Compound, Symmetry, Functional, Result
MoSi, P2₁3, OFR2, electronic density of states near the Fermi level (within about 0.2 eV) 0.673 states/eV per atom
Ca₄CoCuAg₂N₂, I4/mmm, vdW-DF-cx, electronic density of states near the Fermi level (within about 0.2 eV) 0.504 states/eV per atom; spin polarization ratio near the Fermi energy -21.72 %; largest atomic spin magnetic moment 1.107 μB